First-principles data

compound & space group & functional & result \\
\hline
RbCdIn7 & P4/mmm & r2SCAN+rVV10 & hyperbolic window width ΔE 0.00 eV; C* 1; lightness L* 90; colour coordinate a* 0.00; b* 1; smallest principal value of ħω_p 4.67 eV \\
Cl$_6$Kr$_2$NaPa & No. 164 & r2SCAN+rVV10 & net magnetization 0.00 μB/atom \\